{"compound": "Ni_i in amorphous HfSiO4", "system": "q = +2, midgap Fermi level, mean over the most stable site in each supercell", "method": "DFT (r2SCAN)", "remark": "not checked against measurements; a learned potential made the glass", "solution energy (against bulk Ni) [eV]": 1.23, "solution energy (against a free Ni atom) [eV]": -3.36}
{"compound": "NiSi", "space_group": "Pnma", "system": "oxygen interstitial, O incorporated from H2O with loss of H2, at its preferred site coordinated to 1 Si and 3 Ni", "method": "DFT (r2SCAN)", "remark": "not checked against measurements", "solution energy (without zero-point energy) [eV]": 2.49, "solution energy (with zero-point energy) [eV]": 2.28}
{"compound": "CoSi2", "space_group": "Fm-3m", "system": "calcium at the cobalt position", "method": "PBEsol on r2SCAN geometries", "remark": "not checked against measurements", "solution energy (against bulk Ca and bulk Co) [eV]": 5.04}
{"compound": "OsAl", "space_group": "Pm-3m", "system": "manganese at the aluminum position", "method": "RPBE on r2SCAN geometries", "remark": "not checked against measurements", "solution energy (against bulk Mn and bulk Al) [eV]": 0.47}
{"compound": "TiTaN2", "space_group": "I41/amd", "system": "rhenium interstitial, chemically ordered alloy", "method": "PBEsol on r2SCAN geometries", "remark": "not checked against measurements", "solution energy (against bulk Re) [eV]": 9.51}
{"compound": "Nb2N", "space_group": "P-31m", "system": "indium at the nitrogen position, lowest of the nonequivalent sites, elemental-reference or zero-vacancy-energy bounds for the rich limits, equilibrium with other compounds disregarded", "method": "PBEsol on r2SCAN geometries", "remark": "not checked against measurements", "solution energy (Nb-rich, In from bulk In) [eV]": 6.49, "solution energy (N-rich, In from bulk In) [eV]": 9.71}
{"compound": "amorphous SiO2 with one OH group to six Si, containing one interstitial Ni atom", "system": "q = +2, midgap Fermi level, mean over the most stable site in each supercell", "method": "DFT (r2SCAN)", "remark": "not checked against measurements; the glass is a bond-switching model", "solution energy (against bulk Ni) [eV]": 3.29, "solution energy (against a free Ni atom) [eV]": -1.30}
{"compound": "an extra Na atom in amorphous Ni55W45", "system": "relaxed from the largest voids, mean over sites", "method": "PBEsol on r2SCAN geometries", "remark": "not checked against measurements; a learned potential made the glass", "solution energy (against bulk Na) [eV]": 2.85, "solution energy at the easiest hop's saddle (against bulk Na) [eV]": 4.75}
{"compound": "TaSi2", "space_group": "P6222", "system": "potassium at the tantalum position", "method": "RPBE on r2SCAN geometries", "remark": "not checked against measurements", "solution energy (against bulk K and bulk Ta) [eV]": 6.83}
{"compound": "Ta", "space_group": "Im-3m", "system": "B at a vacancy trap site, boron uptake from B2H6 with H2 evolution, at a site bordered by 9 Ta, counting the cost of creating the vacancy", "method": "r2SCAN+rVV10 on rescaled r2SCAN geometries", "remark": "not checked against measurements", "solution energy (without zero-point energy) [eV]": 1.88, "solution energy (with zero-point energy from r2SCAN) [eV]": 1.48}
{"compound": "Sn_i in amorphous La2O3", "system": "q = +2, midgap Fermi level, mean over the most stable site in each supercell", "method": "DFT (r2SCAN)", "remark": "not checked against measurements; a learned potential made the glass; the glass settled further in some cells", "solution energy (against bulk Sn) [eV]": -0.68, "solution energy (against a free Sn atom) [eV]": -3.81}
{"compound": "TiAlN2", "space_group": "I41/amd", "system": "V_N–Br complex, Br next to 3 Al, 3 Ti and 10 N, vacancy formation included, Br from HBr releasing H2, removed N referenced to the pure element", "method": "r2SCAN+rVV10 on rescaled r2SCAN geometries", "remark": "not checked against measurements", "solution energy (without zero-point energy) [eV]": 8.45, "solution energy (with zero-point energy from r2SCAN) [eV]": 8.47}
{"compound": "TaN", "space_group": "P-6m2", "system": "Mn on Ta's site", "method": "DFT (r2SCAN)", "remark": "not checked against measurements", "solution energy (against bulk Mn and bulk Ta) [eV]": 1.97}
{"compound": "Ti_i in amorphous Al2O3", "system": "q = +1, midgap Fermi level, mean over the most stable site in each supercell", "method": "DFT (r2SCAN)", "remark": "not checked against measurements; a learned potential made the glass; charge or spin leaves the guest in some cells", "solution energy (against bulk Ti) [eV]": 0.32, "solution energy (against a free Ti atom) [eV]": -4.32}
{"compound": "an extra Ni atom in amorphous La2Si2O7", "system": "charge +2, Fermi level at mid-gap, mean over cells' lowest sites", "method": "DFT (r2SCAN)", "remark": "not checked against measurements; a learned potential made the glass; the glass settled further in some cells", "solution energy (against bulk Ni) [eV]": 1.15, "solution energy (against a free Ni atom) [eV]": -3.44}
{"compound": "Ga2O3 glass", "system": "one N2 molecule, guest in the most stable position of one cell, its centre 2.56 Å from the nearest atom of the empty glass, nearest guest–host pair N–O at 2.57 Å", "method": "rev-vdW-DF2 on r2SCAN+rVV10 geometries", "remark": "not checked against measurements; a learned potential made the glass", "solution energy (from the free gas, negative if bound) [eV]": 0.35}